DFT results

| Crystal | Symmetry | System | Theory | Remark | Highest-frequency Γ mode without LO–TO splitting [cm^-1] |
|---|---|---|---|---|---|
| Ta5W3 | Cmmm | - | EAM (force field) | without LO-TO splitting | 193 |
| CdHgZn2S4 | I-42m | on the lattice of MgHgZn2S4 | r2SCAN+D3(BJ) | without LO-TO splitting | 333 |
| CdSiP2 | I-42d | +2.4% uniaxial strain along [110] | DFT-r2SCAN | without LO-TO splitting | 476 |
| WMoS3Te | P3m1 | - | rVV10 | without LO-TO splitting | 426 |